Simulation summary

r2SCAN meta-GGA predicts that orthorhombic Ni₂TiSi₆ (space group Immm) (+1% isotropic strain within the (010) plane) has a D(E) averaged from about 0.2 eV below to about 0.2 eV above EF of 0.427 states/eV per atom, an energy relative to the unstrained structure of 1.561 meV atom⁻¹ and an average of the two in-plane principal stresses (tension taken as positive) of 1.739 GPa.
PET-OMat-S (machine-learned potential) gives Nb7Mn (space group I4/mmm) a lowest ω_opt(Γ) (< 0 if imaginary) of 102.9 1/cm.